{"compound": "4H-silicon carbide", "space_group": "P63mc", "system": "interstitial fluorine atom paired with a missing silicon atom, 4H polytype, charge -2, spin 1/2, on the quasi-cubic site of Si, about Cs symmetry, nucleus: Si with 4 C at 1.83 to 1.90 Å, 1.83 Å from the atom with the most spin", "method": "PBEsol on HSE06 geometries", "net spin within the atom's Voronoi cell [electrons]": 0.019}
{"compound": "c-indium(III) oxide", "system": "oxygen self-interstitial paired with substitutional gallium on the indium site, charge 0, C1 symmetry, atom: the defect's O, with 1 O, 1 Ga and 1 In as neighbours", "method": "r²SCAN", "on-site IFC along the stiffest principal axis (rest of the lattice fixed) [eV/Å²]": 28.2, "on-site IFC (intermediate axis, other atoms fixed) [eV/Å²]": 14.4, "on-site IFC (softest axis, other atoms fixed) [eV/Å²]": 2.84}
{"compound": "the reaction Ti(CH3)* + H* → Ti* + CH4* on Al-terminated γ-TiAl(110)", "method": "harmonic transition-state theory on r2SCAN+rVV10//rev-vdW-DF2", "remark": "the same calculation in rev-vdW-DF2 missed its lab check on barriers; the energy of spin polarization is rev-vdW-DF2's; the saddle is only one stage's, and another may be higher; DFT didn't follow the whole path; the slab's lower magnetic state isn't used", "log₁₀(k_1/s⁻¹), forward step, per site with θ = 1 for each adsorbed reactant, T = 200 °C": 4.0, "log₁₀(k_1/s⁻¹), forward step, per site with θ = 1 for each adsorbed reactant, T = 300 °C": 5.7, "log₁₀(k_1/s⁻¹), forward step, per site with θ = 1 for each adsorbed reactant, T = 400 °C": 6.9, "log₁₀(k_−1/s⁻¹), reverse step, per site with θ = 1 for each reacting adsorbate, T = 300 °C": 10.0}
{"compound": "C–C bond cleavage in C2* to give 2 C* on W(110)", "method": "rev-vdW-DF2", "C–C distance at the transition state (breaking bond) [angstrom]": 2.04, "ν‡ (magnitude of the imaginary frequency, fixed slab) [1/cm]": 431, "net Bader charge of the adsorbate at the transition state [e]": -1.94, "change in forward activation energy on including zero-point energy [eV]": -0.08}
{"compound": "CH3CH(CH2)OH adsorbed on Rh(111)", "method": "rev-vdW-DF2", "shortest C-Rh distance (adsorbate C, surface Rh) [angstrom]": 2.10, "shortest O-Rh distance (adsorbate O, surface Rh) [angstrom]": 2.20, "longest C-C bond length in the adsorbate [angstrom]": 1.52, "C-O bond length of the adsorbed species [angstrom]": 1.47}
{"compound": "Sb-doped monoclinic Hf0.5Zr0.5O2 (P21/c) with Sb on 6.25% of cation sites and charge-compensating vacancies on 1.56% of O sites", "system": "no applied stress, one SQS realization with cell contents Hf15Zr15Sb2O63", "method": "r2SCAN+rVV10", "mean strain-clamped static permittivity, electronic plus ionic": 19.7, "lowest eigenvalue of the clamped static dielectric tensor": 16.7, "intermediate principal value of the clamped static dielectric tensor": 20.6, "maximum principal static dielectric constant, strain-clamped": 21.9}
{"compound": "SiH2(OH)–OSiH3 + HF2⁻ reaction in water (Si–O cleavage, cluster model of HSQ)", "system": "3 additional explicit water molecules, 1 M etchant, associative mechanism", "method": "PBE0-D3(BJ)/SMD//B3LYP-D4", "remark": "this method missed its lab check", "activation free energy at 25 °C (largest rise from the reactants or any earlier minimum) [kJ/mol]": 45.1, "base-10 logarithm of the per-bond Eyring rate in s⁻¹ at 25 °C and an etchant concentration of 1 mol L⁻¹": 4.9}
{"compound": "Si4O5N2 on (001)-oriented Si", "system": "Si dangling bond (backed by three Si, a centre of the Pb family) near the interface, at a depth of 0.9 Å in the Si from interface 1", "method": "HSE", "remark": "one site in one model; this method failed its lab check", "effective correlation energy U (negative for negative-U behavior), charge state 0 [eV]": 1.23}
{"compound": "monoclinic hafnia", "system": "substitutional arsenic on the oxygen site, charge -1, on the O site with 3 Hf at 2.04 to 2.14 Å, atom: As with 5 Hf at 2.43 to 3.07 Å and 8 O at 2.73 to 3.07 Å, part of the defect", "method": "PBEsol ΔSCF on r2SCAN geometries", "remark": "such values missed their lab check", "As 3d XPS chemical shift vs. As on the Hf site (q = +1) [eV]": -6.03}
{"compound": "orthorhombic palladium monosilicide (PdSi)", "space_group": "Pnma", "system": "substitutional chlorine on the silicon site", "method": "PBEsol + defect scattering theory", "remark": "not checked against measurements", "average residual resistivity per at.% over crystal directions, dilute limit [μΩ cm per at.%]": 38.6}
{"compound": "an isolated pair of neutral Mg and Se atoms", "system": "lowest electronic state found, spin-unrestricted", "method": "scalar-relativistic r2SCAN", "net number of unpaired spins at a separation of 0.5 Å": 0.00, "net number of unpaired spins at a separation of 0.6 Å": 0.00, "net number of unpaired spins at a separation of 0.7 Å": 0.00, "net number of unpaired spins at a separation of 0.8 Å": 0.00, "net number of unpaired spins at a separation of 0.9 Å": 0.00, "net number of unpaired spins at a separation of 1 Å": 0.00}
{"compound": "one Fe atom on free-standing monolayer 1T-PtS2 with two S vacancies, one in each face and as close as they can be", "method": "rev-vdW-DF2 on r2SCAN+rVV10 geometries", "remark": "the same calculation in r2SCAN+rVV10 missed its lab check; the empty opening is metastable", "energy at the penetration transition state, referenced to the free atom [eV]": -3.47, "energy at the through-sheet saddle point with respect to an adatom on the defect-free sheet [eV]": -1.17}
{"compound": "hydroxylated (0001) surface of hexagonal La2O3 with 10.0 OH groups per nm²", "system": "(dimethylamino)trimethylsilane adsorbed, supercell area of 1.20 nm²", "method": "ωB97M-V//r2SCAN+rVV10", "remark": "not checked against measurements; the slab has a lower form; the surface has many forms, and lower ones may exist", "adsorption energy of the intact molecule, negative when bound [eV]": -0.79}
{"compound": "Cl-for-O substitution in amorphous In-Zn oxide with 5 In to every 1 Zn", "system": "at an O site with original In–O bond lengths of 2.10, 2.11 and 2.15 Å", "method": "r²SCAN", "remark": "a learned potential made the glass; not checked against measurements; one site in one model; may include the glass's own relaxation; in a larger cell the conduction band may take its electrons; includes a lasting rearrangement of the glass", "trap depth E_c − E_t (−/+) [eV]": -1.77}
{"compound": "a Si dangling bond (backed by three C) near the interface of nitrided SiO2 on the polar faces of 4H-SiC", "system": "0.7 Å into the 4H-SiC from interface 1, the Si face, (0001), of 4H-SiC against nitrided SiO2, total charge 0, reaction: Si• + H2 → Si-H + H", "method": "HSE", "remark": "one path at one site in one model; this method missed its lab check", "forward activation energy [eV]": 0.61}
{"compound": "P42/nmc HfO2 containing 12.5 cation% Ta and compensating cation vacancies on 3.12% of the cation sites", "system": "no applied stress, one SQS realization with cell contents Hf27Ta4O64", "method": "r²SCAN", "remark": "the same calculation in r2SCAN+rVV10 missed its lab check; the tetragonal cell is distorted, and is tetragonal only on average; linear only in small fields", "mean strain-clamped static permittivity, electronic plus ionic": 50.3, "lowest eigenvalue of the clamped static dielectric tensor": 21.7, "intermediate principal value of the clamped static dielectric tensor": 41.9, "maximum principal static dielectric constant, strain-clamped": 87.4}
{"compound": "near-interface regular Ga–O bond, a-HfO2 on a-InGaZnO4", "system": "1.4 Å into the amorphous InGaZnO4 from interface 1, total charge 0, reaction: among the atoms of Ga-O + H2, a step that breaks Ga-H, Ga-H and O-H and forms Ga-H, Ga-H and O-H", "method": "RPBE", "remark": "one path at one site in one model; a more direct path may be much lower; not checked against measurements", "forward activation energy [eV]": 0.83, "reverse barrier [eV]": 1.27}
{"compound": "EtOH adsorbed on amorphous Si3N4 with 4.3 NH2 and 4.3 NH per nm²", "system": "non-dissociative adsorption, θ = 0.86 nm⁻²", "method": "RPA+rSE@PBEsol//r2SCAN+rVV10", "remark": "not checked against measurements; one small patch, and a learned potential made the glass; the surface is metastable, as it has a lower form", "E_slab+ads − E_slab − E_ads,free [eV]": -0.79}
{"compound": "Si dangling bond backed by three Si atoms near the interface of SiO2 on Si0.75Ge0.25(001) under strain to Si", "system": "0.8 Å into the Si0.75Ge0.25 from interface 2, total charge 0, reaction: Si-F + H2O → Si-OH + HF", "method": "r2SCAN+rVV10", "remark": "one path at one site in one model; may include a change elsewhere in the stack; not checked against measurements", "forward activation energy [eV]": 0.71, "reverse barrier [eV]": 0.38, "E_FS − E_IS [eV]": 0.33}
{"compound": "gaseous NbOF⁻", "system": "quartet, anion of: fluorooxoniobium", "method": "r2SCAN-D4//ωB97X-D3(BJ)", "remark": "the doublet is spin-contaminated, so the true gap may differ much; a ground state's spin is unsure", "electronic energy of the doublet relative to the quartet [eV]": 0.23}
{"compound": "Si-doped polar orthorhombic ZrO2 (Pca2₁) with Si on 6.25% of cation sites", "system": "polar-phase (001) in-plane lattice, ε_∥ = 0%, this phase in its lowest-energy epitaxial orientation, single quasirandom Zr30Si2O64 supercell", "method": "GGA-PBEsol", "remark": "not checked against measurements", "calculated energy gap (counting any defect levels) [eV]": 3.78}
{"compound": "amorphous SiO2 with 4.1 OH/nm²", "system": "reaction O-H* + HfCp2Cl2 → O-Hf(C5H5)Cl2* + CpH (HfCp2Cl2 = dichlorobis(cyclopentadienyl)hafnium) at a full inhibitor layer of acetic acid (bound by AcOH + OH* → C2H3O2* + H2O; 3.4 per nm²), less one molecule per cell,, 1.45 nm² slab cell, gas phase at 10 Pa", "method": "transition-state theory on rev-vdW-DF2//r2SCAN+rVV10", "remark": "not checked against measurements; one patch of a glass that a learned potential made; the slab has a lower form; with estimated vibrations", "decadic logarithm of the rate coefficient in s⁻¹ for reaction out of the adsorbed state at 250 °C": -5.4}
{"compound": "gas-phase dissociative ionization e⁻ + Ni(C2Me2)(CO)2 → Ni(C2Me2)(CO) + CO⁺ + 2 e⁻", "system": "C2Me2: 2-butyne", "method": "r2SCAN-D4//ωB97X-D3(BJ)", "remark": "not checked against measurements", "thermochemical threshold at 0 K [eV]": 15.79}
{"compound": "silicon (Si)", "system": "substitutional gallium atom paired with a substitutional gallium atom, charge -1, spin 1/2, about D3d symmetry, nucleus: Si with 4 Si at 2.35 to 2.36 Å, 7.61 Å from the atom with the most spin, mean of 6 alike", "method": "HSE", "remark": "the isotropic part lacks core polarization", "²⁹Si isotropic hyperfine coupling constant [MHz]": -2.52, "anisotropic ²⁹Si hyperfine constant b (A∥ = a + 2b) [MHz]": -0.89}